DFT results

Compound  Space group  System  Theory  Remark  Result
Ni3In7  Im-3m  Mg substituting for In (4-fold site), 1 in 28  vdW-DF2  doubtful: it includes the strain energy of another functional's geometry  energy of substitution -0.6 eV
La2PtPd2  Immm  (001) surface, 8.0 Å film  r2SCAN  -  workfunction 2.2 eV
Na₃Sr₃La₃O₂F₁₆  P1, no. 1  closely spaced impurity pair  r2SCAN+D4  -  binding energy Eb of the defect pair (negative for attraction) -1.601 eV
ScGa2AlN4  P-4m2  neutral Sc vacancy, 32-atom cell  r2SCAN  -  M_tot per cell 0.999 μ_B; largest on-site spin moment 0.191 μ_B